Calculated properties

formula & symmetry & system & theory & energy relative to the unstrained cell [meV/atom] & uniaxial stress, positive in tension [GPa] \\
\hline
rhombohedral CsKBrI & No. 160 & under uniaxial strain of +2% in the [0001] direction, other dimensions fixed & PET-OMat-S (machine-learned potential) & 0.937 & 0.304 \\